r²SCAN, from the Fermi surface predicts that Mn2Co3Al (Cmmm) has a mean plasma frequency of 3.28 eV.

r²SCAN, from the Fermi surface gives Ir2Ta (Cmmm, No. 65) a mean plasma frequency of 3.71 eV.

r²SCAN, from the Fermi surface gives NiMn (I4_1/amd, No. 141) a mean plasma frequency of 3.43 eV.

r²SCAN, from the Fermi surface gives ordered Zr0.5Ti0.5Ni3 (P6_3/mmc, No. 194) a mean plasma frequency of 2.44 eV.

r²SCAN, from the Fermi surface gives Ti3TaAl8 (Imm2) a mean plasma frequency of 3.38 eV.

r²SCAN, from the Fermi surface predicts that WMnIr6 (P-6m2) has a mean plasma frequency of 3.72 eV.

r²SCAN, from the Fermi surface predicts that Al3FeMo2 (R-3m, No. 166) has a mean plasma frequency of 3.68 eV.

r²SCAN, from the Fermi surface gives ordered HfGa0.5Al0.5 (C2/m, No. 12) a mean plasma frequency of 3.09 eV.

r²SCAN, from the Fermi surface gives L12 YAl3 (Pm-3m) a mean plasma frequency of 5.98 eV.

r²SCAN, from the Fermi surface gives V5B6 (Cmmm) a mean plasma frequency of 4.11 eV.

r²SCAN, from the Fermi surface gives Ru2Y (P6_3/mmc, No. 194) a mean plasma frequency of 3.94 eV.

r²SCAN, from the Fermi surface gives HfNiAl (Imma) a mean plasma frequency of 4.06 eV.

r²SCAN, from the Fermi surface gives Cu3Au-type Ir3Ta a mean plasma frequency of 5.45 eV.

r²SCAN, from the Fermi surface predicts that Ni31Si12 (P321, No. 150) has a mean plasma frequency of 1.89 eV.

r²SCAN, from the Fermi surface gives Ni18Ta8Zr (I4/mmm, No. 139) a mean plasma frequency of 3.76 eV.

r²SCAN, from the Fermi surface gives MnCo4Ga3 (Pmmm) a mean plasma frequency of 3.38 eV.

r²SCAN, from the Fermi surface gives FeRuIrGe (F-43m) a mean plasma frequency of 4.14 eV.

r²SCAN, from the Fermi surface predicts that CsCl-type IrLu has a mean plasma frequency of 3.96 eV.

r²SCAN, from the Fermi surface predicts that Co2YSi2 (I4/mmm, No. 139) has a mean plasma frequency of 4.08 eV.

r²SCAN, from the Fermi surface predicts that ordered TaCo2Ga0.75Al0.25 (P4/mmm, No. 123) has a mean plasma frequency of 3.13 eV.

r²SCAN, from the Fermi surface predicts that ScPtAl (Imma) has a mean plasma frequency of 4.51 eV.

r²SCAN, from the Fermi surface gives Co2TaAl (P4/mmm) a mean plasma frequency of 3.87 eV.

r²SCAN, from the Fermi surface gives Ta2Co3Be (P63/mmc) a mean plasma frequency of 2.58 eV.

r²SCAN, from the Fermi surface gives La3Ge5 (P-62m, No. 189) a mean plasma frequency of 2.75 eV.

r²SCAN, from the Fermi surface gives Fe2Co3Ga (P-3m1) a mean plasma frequency of 5.38 eV.

r²SCAN, from the Fermi surface gives AuBe5-type Ni5U a mean plasma frequency of 1.83 eV.

r²SCAN, from the Fermi surface gives UZr2C3 (C2/m) a mean plasma frequency of 2.91 eV.

r²SCAN, from the Fermi surface gives Sc2Ir3Al9 (C2/c) a mean plasma frequency of 3.32 eV.

r²SCAN, from the Fermi surface gives Ru2PrSi2 (Fddd, No. 70) a mean plasma frequency of 3.30 eV.

r²SCAN, from the Fermi surface predicts that Na4B3C21 (Amm2, No. 38) has a mean plasma frequency of 2.91 eV.

r²SCAN, from the Fermi surface gives Al4Ba (I4/mmm, No. 139) a mean plasma frequency of 3.84 eV.

r²SCAN, from the Fermi surface predicts that Co3Al2Si (P-3m1) has a mean plasma frequency of 5.44 eV.